First-principles data

Crystal & Space group & Case & Theory & Remark & Result \\
\hline
Ba3SiO5 & I4/mcm & Cr-for-Si substitution, 1-in-4 replacement & HSE06 & - & calculated widest gap near the Fermi level 3.583 eV; calculated gap between filled and empty levels 3.583 eV; net spin moment of the cell 2 μB; largest spin moment on one atom 1.822 μB \\
FePt2Au(110) slab & P4/mmm & thickness t = 5.9 Å & r2SCAN & - & work function 5.2 eV \\
RuCo2NiAl4 & P4/mmm & neutral Ru vacancy, 32-atom cell & HSE06 & - & density of states within about 0.4 eV of the Fermi level 0.332 states/eV per atom \\
Nb5IrRh4 & P4/mmm & - & PBEsol & - & volume 15 Å³ per atom \\
AgAlGeSe4 & I-4 & As-for-Se substitution, 1-in-20 replacement & HSE06 & - & substitution energy 1.7 eV \\
Zr6TiBi2 & P31m & - & r2SCAN & - & density of states within about 0.4 eV of the Fermi level 0.753 states/eV per atom \\
Sc3AsTe3(010) slab & P21/m & thickness t = 9.9 Å & MS-PBEl & - & ionization potential 5.1 eV \\
ZnPSeS2 & C2/m & - & GLLB-SC & - & calculated band gap 3.0 eV \\
HfZrPd2Ge2 & Cm & - & N12 & - & density of states within about 0.4 eV of the Fermi level 0.284 states/eV per atom \\
NbW2MoS8 & Imm2 & - & HISS & - & density of states within about 0.4 eV of the Fermi level 0.187 states/eV per atom \\
RuCoGaGe(110) slab & F-43m & thickness t = 6.2 Å & r2SCAN & - & mean distance to the nearest neighbour 2.481 Å; distance between the film's outermost nuclei 4.604 Å; shortest distance between two atoms 2.411 Å \\
La2ZrRuAs2O2 & P-4m2 & - & TM & - & calculated band gap 0.0 eV \\
Sc4AsS3 & I4/mmm & - & PBEsol & - & density of states within about 0.4 eV of the Fermi level 0.459 states/eV per atom \\
ZnInNO & Pmc21 & - & GW (G0W0 from r2SCAN) & - & calculated band gap 0.7 eV \\
YFePd6 & P4/mmm & neutral missing Y atom, 32 atoms per supercell & r2SCAN & - & mean outward shift of the defect site's first shell of neighbours -0.062 Å; largest shift of a host atom 0.148 Å \\
La2FePd3As4 & C222 & Li-for-Pd substitution (4-fold site), 1-in-9 replacement & PBEsol+DMFT & not the ground state & largest lasting moment of a d shell in the paramagnet 2.162 μB; largest instantaneous moment of a d shell 2.496 μB \\